Calculated properties

| crystal | symmetry | system | method | remark | result |
|---|---|---|---|---|---|
| Sc₃WO | Pm3̄m, No. 221 | fixed Sc₃NbO cell | DFT-LDA | - | theoretical bandgap energy 0.00 eV |
| PtBr2ClI | C2/m | - | PET-OMAD-S+D3(BJ) (machine-learned potential) | - | bulk modulus B_0 35 GPa |
| NbIr | P4/mmm | -1.6% biaxial strain in the (110) plane | DFT (r2SCAN) | - | (110) out-of-plane strain 2.185 % |
| SrIrSn | P4/nmm, No. 129 | - | hybrid DFT (HSE06) | - | bulk modulus B_0 57 GPa |
| kesterite Cu₂ZnGeTe₄ | - | under uniaxial strain of +1% in the [100] direction | SevenNet-l3i5 (machine-learned potential) | - | cell volume per atom 28.0 Å³ per atom |
| Ba₂HgIn | Fm3̄m, No. 225 | - | SCAN+rVV10 | - | cell volume per atom 36.2 Å³ per atom |
| MoWAu₈ | Cmmm, No. 65 | - | rev-vdW-DF2 | - | electronic density of states near the Fermi level (within about 0.2 eV) 0.517 states/eV per atom |
| Fe₂Pd₄CuPt | Cmmm, No. 65 | - | optB86b-vdW | doubtful: it includes the strain energy of another functional's geometry | E_form -0.09 eV atom⁻¹ |
| Cs₂Na₃AgF₆ | C2, No. 5 | - | SevenNet-l3i5 (machine-learned potential) | - | lowest q = 0 optical phonon frequency ν_opt (minus sign if imaginary) 45.84 1/cm |
| SrMgAuAg | R3m, No. 160 | - | MACE-MPA-0 (machine-learned potential) | - | G_VRH 19.33 GPa; Young's modulus (Voigt–Reuss–Hill average) 49.16 GPa; second-order elastic constant C11 76.32 GPa; second-order elastic constant C12 31.03 GPa; second-order elastic constant C13 19.54 GPa; second-order elastic constant C33 44.95 GPa |
| LiGaI₄ (lithium tetraiodogallate) | I4̄, No. 82 | - | HSEsol | - | theoretical bandgap energy 3.65 eV |
| Ag₂NiAl₃ | P4/mmm, No. 123 | - | hybrid DFT (HSE06) | - | theoretical bandgap energy 0.00 eV |
| FeIr₇ | Fm3̄m, No. 225 | - | DFT-LDA | not the ground state; doubtful: it includes the strain energy of another functional's geometry | E_form 0.02 eV atom⁻¹ |
| CaTiPt₂Ge | I4̄m2, No. 119 | - | PET-OMat-S (machine-learned potential) | without LO-TO splitting | highest-frequency Γ mode without LO–TO splitting 252 1/cm |
| TiBiS₂ | P6̄m2, No. 187 | - | rSCAN | - | net magnetization 0.21 μB/atom |
| CuAu-ordered InGaP₂ | - | under uniaxial strain of -0.5% in the [001] direction | DFT (r2SCAN) | - | avg. transverse strain ε_T 0.165 % |
| ZnCdAl₂I₈ | P1, No. 1 | - | rVV10 | - | reciprocal of the direction-averaged inverse hole effective mass 2.422 m0; G_VRH 6.75 GPa; Young's modulus (Voigt–Reuss–Hill average) 17.16 GPa; Poisson's ratio (Voigt–Reuss–Hill average) 0.272 |
| argutite (germanium(IV) oxide) | - | sheared by +4.5% between the [001] and [110] axes | SevenNet-l3i5+D3(BJ) (machine-learned potential) | - | strain energy E_s 8.287 meV/atom; shear stress 6.187 GPa |
| Pb₆MgSe₇ | I4/mmm, No. 139 | - | SevenNet-0 (machine-learned potential) | - | E_form -0.65 eV atom⁻¹ |
| TlAsF₆ (thallium(I) hexafluoroarsenate) | R3̄m, No. 166 | - | r²SCAN0 | - | theoretical bandgap energy 7.20 eV |
| Sc2GaAlN4 | P2/m | +2% uniaxial strain along [100] | GW (G0W0@r²SCAN) | doubtful: the result may have an error that comes from the set-up or the analysis | theoretical E_g^dir 2.474 eV |
| HfZrS₃Te | Cm, No. 8 | - | r²SCAN+D3(BJ) | - | lowest q = 0 optical phonon frequency ν_opt (minus sign if imaginary) 64.70 1/cm |
| RbNaIn₂Br₄ | P2/m, No. 10 | - | DFT (PBEsol) | - | cell volume per atom 34.2 Å³ per atom |
| AlAsS₃Se | P1, No. 1 | - | MGGAC | doubtful | reciprocal of the direction-averaged inverse hole effective mass 1.432 m0 |